Relaxed structures from a DFT study of Al(CH3)2Cl adsorbed on Al-terminated Al3Ta(110) precovered with 17.9 Ta per nm²

They can include metastable forms and reference structures, such as a clean host or a free molecule. Learned potentials proposed many of the starting structures, and made any amorphous part.

A slab (Al67C2ClH6Ta43), relaxed in rev-vdW-DF2 with the first 48 atoms held:
119
Lattice="10.8783 0 0 -2.7196 12.8247 0 0 0 27.5" pbc="T T F"
Al 1.36 2.138 6
Al 4.079 2.138 6
Al 6.799 2.138 6
Al 9.518 2.138 6
Al -1.36 6.412 6
Al 1.36 6.412 6
Al 4.079 6.412 6
Al 6.799 6.412 6
Al -1.36 10.687 6
Al 1.36 10.687 6
Al 4.079 10.687 6
Al 6.799 10.687 6
Al 0 0 7.36
Ta 2.72 0 7.36
Al 5.439 0 7.36
Ta 8.159 0 7.36
Ta 0 4.275 7.36
Al 2.72 4.275 7.36
Ta 5.439 4.275 7.36
Al 8.159 4.275 7.36
Al 0 8.55 7.36
Ta 2.72 8.55 7.36
Al 5.439 8.55 7.36
Ta 8.159 8.55 7.36
Al 1.36 2.138 8.72
Al 4.079 2.138 8.72
Al 6.799 2.138 8.72
Al 9.518 2.138 8.72
Al -1.36 6.412 8.72
Al 1.36 6.412 8.72
Al 4.079 6.412 8.72
Al 6.799 6.412 8.72
Al -1.36 10.687 8.72
Al 1.36 10.687 8.72
Al 4.079 10.687 8.72
Al 6.799 10.687 8.72
Ta 0 0 10.079
Al 2.72 0 10.079
Ta 5.439 0 10.079
Al 8.159 0 10.079
Al 0 4.275 10.079
Ta 2.72 4.275 10.079
Al 5.439 4.275 10.079
Ta 8.159 4.275 10.079
Ta 0 8.55 10.079
Al 2.72 8.55 10.079
Ta 5.439 8.55 10.079
Al 8.159 8.55 10.079
Al -1.358 10.681 11.405
Al 1.363 10.682 11.429
Al 4.081 10.696 11.444
Al 6.803 10.696 11.422
Al 4.073 2.136 11.455
Al 6.803 2.147 11.467
Al 1.367 2.15 11.524
Al 9.533 2.16 11.48
Al -1.356 6.4 11.458
Al 1.361 6.41 11.451
Al 4.073 6.406 11.451
Al 6.794 6.398 11.451
Ta 8.148 8.539 12.747
Al 5.443 0.023 12.784
Ta 8.18 0.022 12.81
Al 0.022 0.065 12.765
Ta 0.014 4.307 12.843
Al 2.708 4.258 12.795
Ta 5.424 4.266 12.829
Al 8.169 4.282 12.838
Al -0.001 8.523 12.762
Al 5.436 8.542 12.764
Ta 2.727 8.56 12.786
Ta 0.005 12.78 12.755
Al -1.394 10.627 14.09
Al 1.401 10.634 14.139
Al 6.738 10.667 14.122
Al 3.996 2.123 14.186
Al 6.798 2.162 14.248
Al 4.1 6.439 14.207
Al 6.776 6.409 14.223
Al 9.482 6.443 14.238
Al 1.357 6.46 14.222
Al 4.072 10.698 14.2
Al 9.601 2.189 14.287
Al 1.359 2.12 15.151
Ta 8.102 12.649 15.434
Ta 2.755 4.404 15.499
Ta -0.003 8.6 15.481
Ta 5.38 8.596 15.463
Ta 0.006 12.553 15.531
Ta 2.751 12.817 15.516
Ta 8.097 4.317 15.588
Ta 8.071 8.642 15.576
Ta 8.126 0.041 15.664
Ta 2.724 8.56 15.692
Ta 5.44 4.209 15.756
Ta -0.032 4.463 15.765
Ta 3.806 2.005 16.91
Ta 3.975 6.383 17.043
Ta 4.07 10.7 17.046
Ta 6.799 10.778 17.019
Ta 9.969 1.983 17.091
Ta 6.788 2.052 17.073
Ta 6.704 6.534 17.053
Ta 1.22 6.575 17.138
Ta -1.374 10.471 17.111
Ta 1.354 10.668 17.069
Ta 9.322 6.768 17.179
Ta 1.445 0.555 17.703
Ta 1.484 3.243 17.797
Al -0.682 4.617 18.418
Cl 8.329 2.217 19.051
C 7.728 6.977 19.052
H 7.077 7.847 19.277
H 8.745 7.322 19.372
H 7.476 6.161 19.75
C 0.725 4.194 19.912
H 1.539 3.403 19.954
H 1.184 5.132 20.262
H 0.045 3.84 20.708

A slab (Al67C2ClH6Ta43), relaxed in rev-vdW-DF2 with the first 48 atoms held:
119
Lattice="10.8783 0 0 -2.7196 12.8247 0 0 0 27.5" pbc="T T F"
Al 1.36 2.138 6
Al 4.079 2.138 6
Al 6.799 2.138 6
Al 9.518 2.138 6
Al -1.36 6.412 6
Al 1.36 6.412 6
Al 4.079 6.412 6
Al 6.799 6.412 6
Al -1.36 10.687 6
Al 1.36 10.687 6
Al 4.079 10.687 6
Al 6.799 10.687 6
Al 0 0 7.36
Ta 2.72 0 7.36
Al 5.439 0 7.36
Ta 8.159 0 7.36
Ta 0 4.275 7.36
Al 2.72 4.275 7.36
Ta 5.439 4.275 7.36
Al 8.159 4.275 7.36
Al 0 8.55 7.36
Ta 2.72 8.55 7.36
Al 5.439 8.55 7.36
Ta 8.159 8.55 7.36
Al 1.36 2.138 8.72
Al 4.079 2.138 8.72
Al 6.799 2.138 8.72
Al 9.518 2.138 8.72
Al -1.36 6.412 8.72
Al 1.36 6.412 8.72
Al 4.079 6.412 8.72
Al 6.799 6.412 8.72
Al -1.36 10.687 8.72
Al 1.36 10.687 8.72
Al 4.079 10.687 8.72
Al 6.799 10.687 8.72
Ta 0 0 10.079
Al 2.72 0 10.079
Ta 5.439 0 10.079
Al 8.159 0 10.079
Al 0 4.275 10.079
Ta 2.72 4.275 10.079
Al 5.439 4.275 10.079
Ta 8.159 4.275 10.079
Ta 0 8.55 10.079
Al 2.72 8.55 10.079
Ta 5.439 8.55 10.079
Al 8.159 8.55 10.079
Al 1.359 6.409 11.447
Al 4.074 6.407 11.441
Al 6.795 6.403 11.45
Al -1.36 10.683 11.409
Al 1.36 10.688 11.424
Al 4.083 10.697 11.445
Al 6.803 10.695 11.433
Al 1.365 2.149 11.528
Al 4.07 2.135 11.46
Al 6.801 2.141 11.46
Al 9.534 2.156 11.478
Al -1.357 6.402 11.456
Al -0.001 8.534 12.749
Al 5.441 0.023 12.787
Ta 8.179 0.016 12.807
Al 0.019 0.065 12.772
Ta 0.012 4.307 12.848
Al 2.707 4.256 12.808
Ta 5.424 4.268 12.816
Al 8.168 4.269 12.813
Al 5.438 8.544 12.769
Ta 8.149 8.539 12.767
Ta 2.726 8.562 12.772
Ta 0.002 12.783 12.764
Al -1.417 10.632 14.102
Al 1.406 10.654 14.127
Al 3.98 2.124 14.197
Al 6.785 2.143 14.228
Al 4.094 6.435 14.181
Al 6.776 6.404 14.22
Al 9.482 6.439 14.215
Al 1.342 6.458 14.206
Al 4.077 10.699 14.202
Al 6.75 10.65 14.151
Al 9.608 2.187 14.283
Al 1.357 2.137 15.195
Ta 0.003 8.645 15.445
Ta 8.094 12.668 15.45
Ta 8.076 4.274 15.525
Ta 2.725 4.438 15.532
Ta 5.403 8.568 15.475
Ta 2.734 12.815 15.522
Ta 2.739 8.526 15.65
Ta 8.098 8.572 15.643
Ta -0.012 12.541 15.552
Ta 8.117 0.032 15.658
Ta 5.425 4.22 15.726
Ta -0.062 4.473 15.794
Ta 3.776 2.041 16.917
Ta 6.773 2.082 17.048
Ta 6.726 6.391 17.043
Ta 4.084 6.479 17.047
Ta 4.07 10.685 17.037
Ta 6.818 10.772 17.03
Ta 9.939 2 17.1
Ta -1.389 6.724 17.076
Ta 1.261 6.651 17.137
Ta -1.377 10.489 17.132
Ta 1.377 10.614 17.063
Ta 1.427 0.603 17.718
Ta 1.433 3.295 17.833
Al -0.8 4.564 18.52
H 8.354 6.817 18.986
Cl 8.294 2.253 19.053
H 7.672 5.18 19.323
C 8.617 5.761 19.328
H 1.599 3.654 20.02
C 0.645 4.247 20.002
H 0.927 5.244 20.378
H 8.88 5.957 20.383
H 0.039 3.745 20.776

A slab (Al67C2ClH6Ta43), relaxed in rev-vdW-DF2 with the first 48 atoms held:
119
Lattice="10.8783 0 0 -2.7196 12.8247 0 0 0 27.5" pbc="T T F"
Al 1.36 2.138 6
Al 4.079 2.138 6
Al 6.799 2.138 6
Al 9.518 2.138 6
Al -1.36 6.412 6
Al 1.36 6.412 6
Al 4.079 6.412 6
Al 6.799 6.412 6
Al -1.36 10.687 6
Al 1.36 10.687 6
Al 4.079 10.687 6
Al 6.799 10.687 6
Al 0 0 7.36
Ta 2.72 0 7.36
Al 5.439 0 7.36
Ta 8.159 0 7.36
Ta 0 4.275 7.36
Al 2.72 4.275 7.36
Ta 5.439 4.275 7.36
Al 8.159 4.275 7.36
Al 0 8.55 7.36
Ta 2.72 8.55 7.36
Al 5.439 8.55 7.36
Ta 8.159 8.55 7.36
Al 1.36 2.138 8.72
Al 4.079 2.138 8.72
Al 6.799 2.138 8.72
Al 9.518 2.138 8.72
Al -1.36 6.412 8.72
Al 1.36 6.412 8.72
Al 4.079 6.412 8.72
Al 6.799 6.412 8.72
Al -1.36 10.687 8.72
Al 1.36 10.687 8.72
Al 4.079 10.687 8.72
Al 6.799 10.687 8.72
Ta 0 0 10.079
Al 2.72 0 10.079
Ta 5.439 0 10.079
Al 8.159 0 10.079
Al 0 4.275 10.079
Ta 2.72 4.275 10.079
Al 5.439 4.275 10.079
Ta 8.159 4.275 10.079
Ta 0 8.55 10.079
Al 2.72 8.55 10.079
Ta 5.439 8.55 10.079
Al 8.159 8.55 10.079
Al 1.361 6.419 11.432
Al 9.516 6.416 11.444
Al -1.359 10.675 11.432
Al 1.36 10.683 11.436
Al 4.083 10.693 11.446
Al 6.802 10.69 11.44
Al 1.358 2.135 11.533
Al 4.07 2.134 11.461
Al 6.797 2.141 11.464
Al 9.531 2.141 11.454
Al 4.076 6.407 11.451
Al 6.79 6.405 11.464
Al 0.017 0.013 12.787
Al 5.437 0.016 12.773
Ta 8.175 0.014 12.813
Al 2.707 4.239 12.776
Ta 0.001 4.32 12.773
Ta 5.428 4.266 12.845
Al 8.159 4.27 12.782
Al -0.007 8.543 12.778
Al 5.436 8.55 12.775
Ta 8.146 8.535 12.791
Ta 2.724 8.562 12.781
Ta 0.003 12.782 12.763
Al 4.014 2.121 14.215
Al 9.635 2.143 14.179
Al 1.408 6.476 14.175
Al 4.144 6.462 14.205
Al 9.502 6.458 14.192
Al -1.394 10.616 14.174
Al 1.391 10.64 14.161
Al 4.097 10.7 14.206
Al 6.775 10.672 14.174
Al 6.782 2.148 14.25
Al 6.811 6.393 14.26
Al 1.378 2.137 15.258
Ta 8.222 4.237 15.502
Ta 2.828 4.411 15.458
Ta 0.024 8.555 15.519
Ta 5.442 8.61 15.481
Ta 8.124 12.685 15.498
Ta 2.734 12.785 15.466
Ta 0.052 4.483 15.59
Ta -0.001 12.619 15.553
Ta 8.138 0.129 15.718
Ta 8.137 8.546 15.7
Ta 2.744 8.577 15.682
Ta 5.543 4.24 15.848
Ta 9.865 2.172 16.919
Ta 3.732 2.123 16.978
Ta 6.772 10.695 17.039
Ta 6.568 1.877 17.128
Ta 4.008 6.37 17.063
Ta 9.447 6.356 17.109
Ta 1.3 6.579 17.125
Ta 6.691 6.599 17.098
Ta -1.383 10.595 17.136
Ta 1.325 10.659 17.099
Ta 4.029 10.768 17.055
Ta 1.463 3.597 17.744
Ta 1.428 0.675 17.769
Al 7.611 4.185 18.07
C 7.975 6.056 19.151
H 6.883 1.705 19.343
Cl -0.044 2.164 19.309
H 8.991 6.526 19.308
H 7.232 6.878 19.33
C 7.097 2.796 19.503
H 6.238 3.178 20.078
H 7.877 5.44 20.065
H 7.979 2.753 20.166

A slab (Al67C2ClH6Ta43), relaxed in rev-vdW-DF2 with the first 48 atoms held:
119
Lattice="10.8783 0 0 -2.7196 12.8247 0 0 0 27.5" pbc="T T F"
Al 1.36 2.138 6
Al 4.079 2.138 6
Al 6.799 2.138 6
Al 9.518 2.138 6
Al -1.36 6.412 6
Al 1.36 6.412 6
Al 4.079 6.412 6
Al 6.799 6.412 6
Al -1.36 10.687 6
Al 1.36 10.687 6
Al 4.079 10.687 6
Al 6.799 10.687 6
Al 0 0 7.36
Ta 2.72 0 7.36
Al 5.439 0 7.36
Ta 8.159 0 7.36
Ta 0 4.275 7.36
Al 2.72 4.275 7.36
Ta 5.439 4.275 7.36
Al 8.159 4.275 7.36
Al 0 8.55 7.36
Ta 2.72 8.55 7.36
Al 5.439 8.55 7.36
Ta 8.159 8.55 7.36
Al 1.36 2.138 8.72
Al 4.079 2.138 8.72
Al 6.799 2.138 8.72
Al 9.518 2.138 8.72
Al -1.36 6.412 8.72
Al 1.36 6.412 8.72
Al 4.079 6.412 8.72
Al 6.799 6.412 8.72
Al -1.36 10.687 8.72
Al 1.36 10.687 8.72
Al 4.079 10.687 8.72
Al 6.799 10.687 8.72
Ta 0 0 10.079
Al 2.72 0 10.079
Ta 5.439 0 10.079
Al 8.159 0 10.079
Al 0 4.275 10.079
Ta 2.72 4.275 10.079
Al 5.439 4.275 10.079
Ta 8.159 4.275 10.079
Ta 0 8.55 10.079
Al 2.72 8.55 10.079
Ta 5.439 8.55 10.079
Al 8.159 8.55 10.079
Al 1.359 6.406 11.446
Al 4.073 6.404 11.447
Al 6.796 6.406 11.447
Al -1.357 10.681 11.413
Al 1.36 10.686 11.436
Al 4.083 10.693 11.443
Al 6.802 10.692 11.422
Al 1.36 2.147 11.534
Al 4.066 2.131 11.468
Al 6.802 2.141 11.46
Al 9.533 2.152 11.476
Al -1.357 6.404 11.456
Al 0.016 0.04 12.757
Al 5.44 0.017 12.787
Ta 8.178 0.011 12.796
Al 2.703 4.243 12.8
Ta 5.422 4.267 12.826
Al 8.164 4.277 12.805
Al 0.002 8.53 12.76
Al 5.436 8.542 12.769
Ta 8.151 8.546 12.757
Ta 2.729 8.554 12.779
Ta 0 12.787 12.782
Ta 0.003 4.312 12.853
Al -1.354 10.63 14.11
Al 6.765 10.656 14.131
Al 3.988 2.106 14.24
Al 6.808 2.139 14.23
Al 1.372 6.446 14.199
Al 4.113 6.443 14.196
Al 6.786 6.431 14.213
Al 9.493 6.447 14.224
Al 1.422 10.649 14.155
Al 4.085 10.689 14.194
Al 9.584 2.178 14.25
Al 1.348 2.14 15.188
Ta 8.161 12.629 15.427
Ta 8.094 4.327 15.546
Ta 2.754 4.41 15.507
Ta 0.039 8.585 15.473
Ta 5.441 8.581 15.479
Ta 2.772 12.819 15.488
Ta 8.127 8.625 15.609
Ta 0.053 12.58 15.595
Ta 5.442 4.218 15.681
Ta 2.773 8.53 15.672
Ta 5.423 12.792 15.678
Ta -0.036 4.503 15.799
Ta 9.934 1.876 16.96
Ta 3.729 2.122 17.04
Ta 4.044 6.353 17.045
Ta 4.047 10.755 17.042
Ta 6.857 10.783 17.047
Ta 6.971 2.161 17.059
Ta 6.815 6.493 17.074
Ta 1.321 6.612 17.142
Ta -1.347 10.506 17.126
Ta 1.385 10.563 17.061
Ta 9.445 6.746 17.157
Ta 1.446 0.649 17.736
Ta 1.346 3.378 17.788
Al 9.018 4.102 18.184
Cl 5.364 2.048 18.956
C 7.87 7.012 19.054
H 7.39 7.985 19.262
H 8.934 7.171 19.377
H 7.491 6.269 19.777
C 9.007 4.135 20.183
H 7.967 4.075 20.547
H 9.535 3.243 20.552
H 9.477 5.026 20.623

A slab (Al67C2ClH6Ta43), relaxed in rev-vdW-DF2 with the first 48 atoms held:
119
Lattice="10.8783 0 0 -2.7196 12.8247 0 0 0 27.5" pbc="T T F"
Al 1.36 2.138 6
Al 4.079 2.138 6
Al 6.799 2.138 6
Al 9.518 2.138 6
Al -1.36 6.412 6
Al 1.36 6.412 6
Al 4.079 6.412 6
Al 6.799 6.412 6
Al -1.36 10.687 6
Al 1.36 10.687 6
Al 4.079 10.687 6
Al 6.799 10.687 6
Al 0 0 7.36
Ta 2.72 0 7.36
Al 5.439 0 7.36
Ta 8.159 0 7.36
Ta 0 4.275 7.36
Al 2.72 4.275 7.36
Ta 5.439 4.275 7.36
Al 8.159 4.275 7.36
Al 0 8.55 7.36
Ta 2.72 8.55 7.36
Al 5.439 8.55 7.36
Ta 8.159 8.55 7.36
Al 1.36 2.138 8.72
Al 4.079 2.138 8.72
Al 6.799 2.138 8.72
Al 9.518 2.138 8.72
Al -1.36 6.412 8.72
Al 1.36 6.412 8.72
Al 4.079 6.412 8.72
Al 6.799 6.412 8.72
Al -1.36 10.687 8.72
Al 1.36 10.687 8.72
Al 4.079 10.687 8.72
Al 6.799 10.687 8.72
Ta 0 0 10.079
Al 2.72 0 10.079
Ta 5.439 0 10.079
Al 8.159 0 10.079
Al 0 4.275 10.079
Ta 2.72 4.275 10.079
Al 5.439 4.275 10.079
Ta 8.159 4.275 10.079
Ta 0 8.55 10.079
Al 2.72 8.55 10.079
Ta 5.439 8.55 10.079
Al 8.159 8.55 10.079
Al 6.801 2.137 11.447
Al 9.531 2.148 11.443
Al 1.36 6.423 11.435
Al 4.081 6.408 11.438
Al -1.359 10.667 11.438
Al 1.359 10.687 11.442
Al 4.085 10.699 11.448
Al 1.361 2.143 11.526
Al 4.07 2.131 11.454
Al -1.361 6.416 11.46
Al 6.801 6.406 11.47
Al 6.806 10.681 11.456
Al 0.023 0 12.732
Al 5.437 0.007 12.796
Ta 8.188 0.009 12.811
Ta 0.012 4.317 12.777
Al 2.712 4.26 12.784
Ta 5.43 4.263 12.814
Al 8.17 4.276 12.794
Al -0.005 8.541 12.789
Al 5.444 8.546 12.767
Ta 8.147 8.528 12.831
Ta 2.728 8.571 12.777
Ta -0.005 12.79 12.761
Al 4.009 2.13 14.183
Al 6.807 2.119 14.186
Al 9.646 2.161 14.156
Al 4.102 6.447 14.175
Al 1.378 6.486 14.184
Al 9.451 6.452 14.239
Al -1.397 10.598 14.19
Al 1.38 10.641 14.18
Al 6.774 10.635 14.238
Al 4.083 10.723 14.212
Al 6.796 6.405 14.288
Al 1.406 2.156 15.117
Ta 8.159 12.738 15.382
Ta 5.496 0.05 15.531
Ta 8.157 4.152 15.513
Ta 2.78 4.434 15.488
Ta -0.053 8.529 15.515
Ta 5.363 8.564 15.467
Ta 0.038 12.631 15.545
Ta 0.025 4.478 15.594
Ta 8.183 0.088 15.696
Ta 5.476 4.208 15.7
Ta 2.683 8.581 15.654
Ta 8.067 8.551 15.904
Ta 3.743 2.13 16.934
Ta 9.943 2.081 16.92
Ta 6.792 2.091 17.044
Ta 6.927 6.151 17.113
Ta 9.524 6.351 17.126
Ta 4.102 6.486 17.053
Ta -1.277 10.617 17.119
Ta 4.139 10.667 17.055
Ta 1.48 10.781 17.068
Ta 6.989 10.956 17.144
Ta 1.432 6.506 17.161
Ta 1.392 0.73 17.688
Ta 1.39 3.455 17.72
Al 5.971 8.569 18.007
C 5.548 10.345 19.125
H 4.548 6.329 19.24
C 5.572 6.808 19.154
H 4.521 10.838 19.194
H 6.302 5.976 19.339
Cl 0.011 6.428 19.271
H 6.292 11.17 19.314
H 5.623 7.378 20.101
H 5.569 9.793 20.084

A slab (Al67C2ClH6Ta43), relaxed in rev-vdW-DF2 with the first 48 atoms held:
119
Lattice="10.8783 0 0 -2.7196 12.8247 0 0 0 27.5" pbc="T T F"
Al 1.36 2.138 6
Al 4.079 2.138 6
Al 6.799 2.138 6
Al 9.518 2.138 6
Al -1.36 6.412 6
Al 1.36 6.412 6
Al 4.079 6.412 6
Al 6.799 6.412 6
Al -1.36 10.687 6
Al 1.36 10.687 6
Al 4.079 10.687 6
Al 6.799 10.687 6
Al 0 0 7.36
Ta 2.72 0 7.36
Al 5.439 0 7.36
Ta 8.159 0 7.36
Ta 0 4.275 7.36
Al 2.72 4.275 7.36
Ta 5.439 4.275 7.36
Al 8.159 4.275 7.36
Al 0 8.55 7.36
Ta 2.72 8.55 7.36
Al 5.439 8.55 7.36
Ta 8.159 8.55 7.36
Al 1.36 2.138 8.72
Al 4.079 2.138 8.72
Al 6.799 2.138 8.72
Al 9.518 2.138 8.72
Al -1.36 6.412 8.72
Al 1.36 6.412 8.72
Al 4.079 6.412 8.72
Al 6.799 6.412 8.72
Al -1.36 10.687 8.72
Al 1.36 10.687 8.72
Al 4.079 10.687 8.72
Al 6.799 10.687 8.72
Ta 0 0 10.079
Al 2.72 0 10.079
Ta 5.439 0 10.079
Al 8.159 0 10.079
Al 0 4.275 10.079
Ta 2.72 4.275 10.079
Al 5.439 4.275 10.079
Ta 8.159 4.275 10.079
Ta 0 8.55 10.079
Al 2.72 8.55 10.079
Ta 5.439 8.55 10.079
Al 8.159 8.55 10.079
Al 1.358 6.409 11.447
Al 4.074 6.407 11.441
Al 6.795 6.403 11.45
Al -1.361 10.683 11.409
Al 1.36 10.688 11.424
Al 4.083 10.697 11.445
Al 6.803 10.695 11.433
Al 1.365 2.15 11.527
Al 4.069 2.135 11.46
Al 6.801 2.141 11.46
Al 9.533 2.156 11.478
Al -1.358 6.402 11.456
Al -0.002 8.535 12.749
Al 5.44 0.022 12.787
Ta 8.178 0.016 12.808
Al 0.018 0.065 12.773
Ta 0.011 4.307 12.849
Al 2.706 4.256 12.808
Ta 5.423 4.268 12.817
Al 8.167 4.269 12.813
Al 5.437 8.544 12.769
Ta 8.148 8.539 12.768
Ta 2.725 8.562 12.772
Ta 0.002 12.783 12.763
Al -1.418 10.634 14.102
Al 1.404 10.654 14.127
Al 3.979 2.125 14.197
Al 6.784 2.142 14.228
Al 4.092 6.435 14.181
Al 6.774 6.405 14.221
Al 9.479 6.439 14.215
Al 1.341 6.458 14.206
Al 4.076 10.698 14.202
Al 6.749 10.65 14.152
Al 9.607 2.187 14.284
Al 1.356 2.138 15.197
Ta 0 8.645 15.445
Ta 8.075 4.273 15.524
Ta 2.726 4.438 15.532
Ta 5.401 8.567 15.475
Ta 8.095 12.669 15.451
Ta 2.734 12.814 15.522
Ta 8.097 8.575 15.644
Ta -0.012 12.543 15.552
Ta 8.117 0.032 15.659
Ta 5.425 4.221 15.725
Ta 2.736 8.527 15.65
Ta -0.062 4.474 15.794
Ta 3.775 2.041 16.917
Ta 6.77 2.077 17.048
Ta 6.725 6.393 17.044
Ta 4.08 6.477 17.047
Ta 4.07 10.68 17.036
Ta 6.816 10.773 17.032
Ta 9.937 2.002 17.102
Ta -1.391 6.725 17.076
Ta 1.259 6.651 17.138
Ta -1.378 10.491 17.132
Ta 1.376 10.615 17.063
Ta 1.427 0.605 17.719
Ta 1.433 3.296 17.834
Al -0.798 4.568 18.522
H 8.365 6.828 18.989
Cl 8.29 2.252 19.053
H 7.666 5.195 19.32
C 8.617 5.767 19.327
H 1.587 3.636 20.022
C 0.638 4.236 20.007
H 0.926 5.226 20.396
H 8.88 5.959 20.382
H 0.024 3.729 20.772

A slab (Al66Ta43), relaxed in rev-vdW-DF2 with the first 48 atoms held:
109
Lattice="10.8783 0 0 -2.7196 12.8247 0 0 0 27.5" pbc="T T F"
Al 1.36 2.138 6
Al 4.079 2.138 6
Al 6.799 2.138 6
Al 9.518 2.138 6
Al -1.36 6.412 6
Al 1.36 6.412 6
Al 4.079 6.412 6
Al 6.799 6.412 6
Al -1.36 10.687 6
Al 1.36 10.687 6
Al 4.079 10.687 6
Al 6.799 10.687 6
Al 0 0 7.36
Ta 2.72 0 7.36
Al 5.439 0 7.36
Ta 8.159 0 7.36
Ta 0 4.275 7.36
Al 2.72 4.275 7.36
Ta 5.439 4.275 7.36
Al 8.159 4.275 7.36
Al 0 8.55 7.36
Ta 2.72 8.55 7.36
Al 5.439 8.55 7.36
Ta 8.159 8.55 7.36
Al 1.36 2.138 8.72
Al 4.079 2.138 8.72
Al 6.799 2.138 8.72
Al 9.518 2.138 8.72
Al -1.36 6.412 8.72
Al 1.36 6.412 8.72
Al 4.079 6.412 8.72
Al 6.799 6.412 8.72
Al -1.36 10.687 8.72
Al 1.36 10.687 8.72
Al 4.079 10.687 8.72
Al 6.799 10.687 8.72
Ta 0 0 10.079
Al 2.72 0 10.079
Ta 5.439 0 10.079
Al 8.159 0 10.079
Al 0 4.275 10.079
Ta 2.72 4.275 10.079
Al 5.439 4.275 10.079
Ta 8.159 4.275 10.079
Ta 0 8.55 10.079
Al 2.72 8.55 10.079
Ta 5.439 8.55 10.079
Al 8.159 8.55 10.079
Al -1.358 6.411 11.444
Al 1.36 6.422 11.429
Al 4.077 6.411 11.439
Al -1.359 10.678 11.429
Al 1.358 10.688 11.444
Al 6.801 10.688 11.439
Al 1.359 2.137 11.527
Al 4.069 2.129 11.457
Al 6.799 2.138 11.453
Al 9.53 2.146 11.457
Al 6.796 6.404 11.456
Al 4.083 10.696 11.455
Al 0.011 0.019 12.772
Al 5.433 0.009 12.8
Ta 8.176 0.011 12.813
Ta 0.01 4.313 12.784
Al 2.709 4.254 12.774
Ta 5.422 4.263 12.814
Al 8.166 4.264 12.8
Al 0 8.55 12.77
Al 5.439 8.549 12.784
Ta 8.151 8.532 12.78
Ta 2.727 8.567 12.78
Ta -0.01 12.784 12.785
Al 3.986 2.114 14.194
Al 6.799 2.138 14.203
Al 9.614 2.161 14.192
Al 6.791 6.395 14.235
Al 9.479 6.45 14.184
Al 1.383 6.479 14.162
Al 4.116 6.455 14.174
Al -1.384 10.618 14.163
Al 1.4 10.65 14.184
Al 6.763 10.644 14.175
Al 4.088 10.704 14.233
Al 1.361 2.139 15.155
Ta 5.483 0.04 15.525
Ta 8.115 4.233 15.525
Ta 2.762 4.428 15.463
Ta -0.001 8.55 15.498
Ta 5.438 8.55 15.503
Ta 8.115 12.675 15.46
Ta -0.01 4.495 15.601
Ta 0.007 12.604 15.6
Ta 8.148 0.076 15.715
Ta 5.452 4.198 15.719
Ta 2.753 8.539 15.681
Ta 8.124 8.558 15.683
Ta 9.899 2.121 16.936
Ta 3.699 2.157 16.938
Ta 6.799 2.136 17.038
Ta 4.076 6.39 17.041
Ta 6.808 10.717 17.041
Ta 6.829 6.343 17.054
Ta -1.363 6.492 17.066
Ta 1.365 6.566 17.135
Ta -1.366 10.539 17.133
Ta 1.368 10.607 17.067
Ta 4.051 10.756 17.052
Ta 1.365 0.768 17.715
Ta 1.353 3.508 17.715
